{"formula": "U2MoWB8", "sg": "Amm2", "xc": "PET-OMat-S (machine-learned potential)", "bulk modulus K [GPa]": 244}
{"formula": "Cu3 Ni13", "sg": "Amm2, orthorhombic", "case": "Li substituting for Ni (site 2 of 7), 1/26 substitution", "xc": "r2SCAN meta-GGA", "substitution energy E_sub [eV]": 0.17}